{"compound": "SnSi2", "space_group": "I-4m2", "system": "ε_biax = -2% in the (001) plane", "method": "GGA-PBEsol", "V/N [A^3/atom]": 24}
{"compound": "KO", "space_group": "C2/m", "method": "GGA-PBEsol", "lowest zone-centre optic mode frequency (negative when imaginary) [cm⁻¹]": 59.70, "relative permittivity εr (electronic contribution, averaged over directions)": 2.612, "long-wavelength index of refraction (isotropic average)": 1.616}